Calculations on Mg4SnGeO8 (space group Cm, no. 8) with rigid-ion Morse (force field) (remark: doubtful: the cell and its end members may not have kept one structure) yield an energy of mixing from Mg2GeO4 and Mg2SnO4 in the Cmc21 structure of 8.091 meV/atom.